According to r²SCAN, Fe6Ga2Al (C2/m) has an elastic constant (C11) of 280 GPa, an elastic constant (C12) of 74.6 GPa, an elastic constant (C13) of 109 GPa, an elastic constant (C22) of 307 GPa, an elastic constant (C23) of 73.2 GPa and an elastic constant (C33) of 306 GPa.
According to r2SCAN+U, HfVO4 (C2/m) has an elastic constant (C11) of 273 GPa, an elastic constant (C12) of 104 GPa, an elastic constant (C13) of 117 GPa, an elastic constant (C22) of 255 GPa, an elastic constant (C23) of 72.2 GPa and an elastic constant (C33) of 305 GPa.
According to r2SCAN+rVV10, BiBr3 (C2/m) has an elastic constant (C11) of 22.5 GPa, an elastic constant (C12) of 10.1 GPa, an elastic constant (C13) of 5.6 GPa, an elastic constant (C22) of 23.3 GPa, an elastic constant (C23) of 5.7 GPa and an elastic constant (C33) of 19.1 GPa.
According to r²SCAN, Sc2NiGa2 (Amm2) has an elastic constant (C11) of 112 GPa, an elastic constant (C12) of 65.4 GPa, an elastic constant (C13) of 55.2 GPa, an elastic constant (C22) of 180 GPa, an elastic constant (C23) of 69.7 GPa and an elastic constant (C33) of 198 GPa.
According to r²SCAN, MnCo2GaC (P4/mmm) has an elastic constant (C11) of 307 GPa, an elastic constant (C12) of 110 GPa, an elastic constant (C13) of 40.4 GPa, an elastic constant (C33) of 310 GPa, an elastic constant (C44) of 58.4 GPa and an elastic constant (C66) of 77.4 GPa.
According to r²SCAN, CuRuO(AsO4) (P-1) has an elastic constant (C44) of 69.8 GPa, an elastic constant (C55) of 63.9 GPa, an elastic constant (C66) of 51.5 GPa, an elastic constant (C14) of 11.8 GPa, an elastic constant (C15) of 32.7 GPa and an elastic constant (C16) of -26.5 GPa.
At the r²SCAN level, Hf3N2 (R3m) shows an elastic constant (C11) of 390 GPa, an elastic constant (C12) of 93.2 GPa, an elastic constant (C13) of 136 GPa, an elastic constant (C33) of 402 GPa, an elastic constant (C44) of 71.0 GPa and an elastic constant (C14) of 31.3 GPa.
According to r2SCAN+rVV10, Ag2ZnAlSe4 (I-4) has an elastic constant (C16) of 0.1 GPa.